r2SCAN ΔSCF on r2SCAN+rVV10 geometries predicts that an S atom (bonded to 6 F) of intact adsorbed SF6 on clean monoclinic ZrO₂(1̄11) surface (adsorption density 0.75 nm⁻²) (remark: not checked against measurements; less sure, as electrons probably drifted into a level that the hole pulls down; functionals disagree widely) has a ΔBE(S 2p3/2) vs. gas-phase SF₆ (reference S bonded to 6 F) of -1.42 eV and a final-state term of ΔBE(S 2p3/2) vs. gas-phase SF₆ (reference S bonded to 6 F) of -2.17 eV. r2SCAN ΔSCF on r2SCAN+rVV10 geometries gives an S atom (in C8H21HfN2S; bonded to H and Hf; accepting an H bond from O) of the adsorbed product of the step O-Hf(NEt2)3* + H2S → O-Hf(NEt2)2(SH)* + HNEt2 (earlier: Hf(NEt2)4 binds at O-H and loses NEt2 as HNEt2) on OH-terminated α-cristobalite SiO₂(101) bearing 4.9 single Si–OH groups per square nanometer (adsorption density 0.61 nm⁻²) (remark: not checked against measurements; the product may have lower forms) a ΔBE(S 2p3/2) vs. gas-phase H₂S (reference S bonded to 2 H) of -2.76 eV, a ΔBE_initial(S 2p3/2) vs. S bonded to 2 H in H₂S(g) of -0.78 eV and a final-state term of ΔBE(S 2p3/2) vs. gas-phase H₂S (reference S bonded to 2 H) of -1.98 eV.